Simulation summary

Formula & Space group & Method & Result \\
\hline
ScPtAg2 & I4/mmm & r²SCAN & unscreened Drude ħω_p 4.69 eV; lowest unscreened intraband plasma energy over electric-field directions 4.09 eV; lowest plasmon excitation energy 9.97 eV; α$_s$ (opaque sample) 49 %; luminous transmittance T$_{lum}$ for a 10 nm thin film 22 %; width of the hyperbolic region 0.00 eV \\
Bi$_2$HfF$_{11}$ & Ibam, No. 72 & r²SCAN & unscreened Drude ħω_p 1.52 eV; lowest unscreened intraband plasma energy over electric-field directions 0.30 eV; lowest plasmon excitation energy 1.80 eV; photon-energy span of the clear window above the plasmon 1.93 eV; α$_s$ (opaque sample) 81 %; luminous transmittance T$_{lum}$ for a 10 nm thin film 95 % \\
ScPd$_5$Sn & P4/mmm, No. 123 & r²SCAN & unscreened Drude ħω_p 4.12 eV; lowest plasmon excitation energy 9.14 eV; plasmonic quality factor −ε$_1$/ε$_2$ at 633 nm 0.02; α$_s$ (opaque sample) 43 %; luminous transmittance T$_{lum}$ for a 10 nm thin film 16 %; width of the hyperbolic region 0.00 eV \\
La3PSe2 & C2/c & r2SCAN+rVV10 & unscreened Drude ħω_p 4.23 eV; lowest unscreened intraband plasma energy over electric-field directions 3.88 eV; lowest plasmon excitation energy 1.71 eV; photon-energy span of the clear window above the plasmon 0.06 eV; α$_s$ (opaque sample) 53 %; luminous transmittance T$_{lum}$ for a 10 nm thin film 77 % \\
Pd7Cu & Fm-3m & r²SCAN & unscreened Drude ħω_p 6.53 eV; lowest plasmon excitation energy 7.82 eV; plasmonic quality factor −ε$_1$/ε$_2$ at 633 nm 0.87; α$_s$ (opaque sample) 25 %; luminous transmittance T$_{lum}$ for a 10 nm thin film 24 %; mean interband ε″ (800–2500 nm) 40 \\
Pt$_7$Zn & Fm$\bar{3}$m, No. 225 & r²SCAN & unscreened Drude ħω_p 7.31 eV; plasmonic quality factor −ε$_1$/ε$_2$ at 633 nm 1.3; α$_s$ (opaque sample) 22 %; luminous transmittance T$_{lum}$ for a 10 nm thin film 25 %; mean interband ε″ (800–2500 nm) 47 \\
ordered Zr$_{0.5}$Ti$_{0.5}$Si & P2$_1$/m, No. 11 & r²SCAN & unscreened Drude ħω_p 2.63 eV; lowest plasmon excitation energy 18.25 eV; α$_s$ (opaque sample) 46 %; luminous transmittance T$_{lum}$ for a 10 nm thin film 27 %; width of the hyperbolic region 0.00 eV; mean interband ε″ (800–2500 nm) 40 \\
V$_2$Rh$_3$Pd & Cmmm, No. 65 & r²SCAN & unscreened Drude ħω_p 4.44 eV; lowest unscreened intraband plasma energy over electric-field directions 3.84 eV; lowest plasmon excitation energy 9.44 eV; plasmonic quality factor −ε$_1$/ε$_2$ at 633 nm 0.27; α$_s$ (opaque sample) 30 %; luminous transmittance T$_{lum}$ for a 10 nm thin film 9 % \\